Simulation summary

With HSE06, we obtain for Li₂MnP₂O₇ (P2₁/c, No. 14) a calculated least direct gap of 5.79 eV.

Calculations on CsTl₂TeSe (P2₁/m, No. 11) with r2SCAN+rVV10 yield an interband ε2 (3 eV) of 5.2 and an interband ε2 (5 eV) of 7.7.

Calculations on Ti₂NbRu₃ (P4/mmm, No. 123) with r²SCAN yield a mean Bader charge (Ti) of 1.45 e, a mean Bader charge (Nb) of 1.10 e and a mean Bader charge (Ru) of -1.34 e.

Calculations on Ca₅ScZn₆ (Cmmm, No. 65) with r²SCAN yield a resistivity times mean free path along worst axis of 16.4 ×10⁻¹⁶ Ω m².

Calculations on SrAg₆Ga₄ (P-6m2, No. 187) with r²SCAN yield an elastic constant (C11) of 113 GPa, an elastic constant (C12) of 76.8 GPa, an elastic constant (C13) of 51.0 GPa, an elastic constant (C33) of 116 GPa and an elastic constant (C44) of 22.2 GPa.

Calculations on Yb₂Ag₇ (Cmcm, No. 63) with r²SCAN yield a states at the Fermi level of 0.57 per eV per atom.

Calculations on LaRuIr₂Ga₄ (R-3m, No. 166) with r²SCAN yield a reflectance (450 nm) of 48 %, a reflectance (550 nm) of 45 %, a reflectance (633 nm) of 49 % and a reflectance (650 nm) of 50 %.

Calculations on Rb2PbCoO4 (I-4) with r2SCAN+U yield an electrons per atom (filled shells, Co 3d) of 7.1, a band centre from the valence band top (filled shells, Co 3d) of -2.85 eV, an electrons per atom (filled shells, O 2p) of 5.1 and a band centre from the valence band top (filled shells, O 2p) of -2.55 eV.

Calculations on Sr₄Zr₃O₁₀ (I4/mmm, No. 139) with r2SCAN shifted to the HSE06 gap yield an onset of direct absorption at 1 per μm of 5.47 eV, a calculated onset above band gap of 0.70 eV, an onset of direct absorption at 10 per μm of 5.84 eV, a direct absorption at 589 nm of 0.00 per μm and an efficiency of an ideal solar cell 0.5 μm thick by direct absorption of 0.0 %.

With r²SCAN, we obtain for Ti₃Ga (Pmmn, No. 59) a shear modulus of 71.6 GPa, a Young's modulus of 179 GPa, a Poisson ratio of 0.25, a density of 5.45 g/cm³, a hydrostatic bulk modulus of 121 GPa and a universal anisotropy index of 0.20.

Calculations on Ni₃Cr₁₀O₁₈ (P-3, No. 147) with r2SCAN+U yield an electrons per atom (filled shells, Ni 3d) of 8.2, a band centre from the valence band top (filled shells, Ni 3d) of -3.20 eV, an electrons per atom (filled shells, Cr 3d) of 4.1, a band centre from the valence band top (filled shells, Cr 3d) of -2.38 eV, an electrons per atom (filled shells, O 2p) of 5.0 and a band centre from the valence band top (filled shells, O 2p) of -3.74 eV.

Calculations on CaLa₄Au₅ (P4/mmm, No. 123) with r²SCAN yield a plasma frequency of 4.50 eV, a rms Fermi velocity of 5.39 ×10⁵ m/s, a resistivity times mean free path of 13.8 ×10⁻¹⁶ Ω m², a lowest plasma frequency of 3.60 eV, a highest plasma frequency of 4.89 eV and a resistivity times mean free path along best axis of 11.8 ×10⁻¹⁶ Ω m².

With r2SCAN+rVV10, we obtain for Ba₆PdP₂N (P2₁/c, No. 14) an energy of formation of -0.87 eV/atom.

Calculations on FeCoB (Pmma) with r²SCAN yield a mean Bader charge (Fe) of 0.60 e, a mean Bader charge (Co) of 0.00 e and a mean Bader charge (B) of -0.60 e.

Calculations on BiMnSe₂ (R-3m, No. 166) with r2SCAN+rVV10 yield a net moment of 0.99 μB/atom.

In experiments on CuF2·2H2O (C2/m), the density is 2.934 g/cm³. Calculations on CuF2·2H2O (C2/m) with r2SCAN+U+rVV10 yield an energy above hull of 0.0 meV/atom and a density of 3.17 g/cm³.

With r2SCAN+rVV10, we obtain for In₄Bi (C2/m, No. 12) a shear modulus of 6.4 GPa, a Young's modulus of 18.2 GPa, a Poisson ratio of 0.43, a density of 8.05 g/cm³, a hydrostatic bulk modulus of 40.4 GPa and a universal anisotropy index of 13.

With HSE06, we obtain for Cu₃GeCl₂F₆ (C2/m, No. 12) a calculated band gap of 0.00 eV.

With r²SCAN, we obtain for SrPdAl₅ (P4/mmm, No. 123) a unscreened plasma energy of free electrons of 5.09 eV, a least unscreened plasma energy over polarisations of 3.70 eV, a lowest plasmon of 13.99 eV, a plasmonic quality −ε1/ε2 at 633 nm of 0.12, a sunlight absorbed by an opaque piece of 38 % and a daylight through a 10 nm film of 17 %.

Calculations on YPtCuSi₂ (P4/nmm, No. 129) with r²SCAN yield an energy of formation of -0.90 eV/atom.

With r2SCAN+U, we obtain for CuZn₂IrO₆ (P2₁/c, No. 14) an electrons per atom (filled shells, Cu 3d) of 9.2, a band centre from the Fermi level (filled shells, Cu 3d) of -3.96 eV, an electrons per atom (filled shells, Zn 3d) of 9.9, a band centre from the Fermi level (filled shells, Zn 3d) of -5.12 eV, an electrons per atom (filled shells, Ir 5d) of 6.1 and a band centre from the Fermi level (filled shells, Ir 5d) of -4.99 eV.

Calculations on C₉H₇FO₄ (P-1, No. 2) with r2SCAN+rVV10 yield an energy of formation of -0.50 eV/atom.

With HSE06, we obtain for beta-NaCaAlF₆ a calculated band gap of 9.58 eV.

With r²SCAN, we obtain for RbZn₂AsH₂ (Cmcm, No. 63) an electron mass (along c) of 0.20 m_e and an electron mass (along a) of 1.2 m_e.